HfN₈Ti₆Zr (Amm2, no. 38) by PBEsol -> electronic DOS in a window of about ±0.4 eV centered on the Fermi energy 0.402 states/eV per atom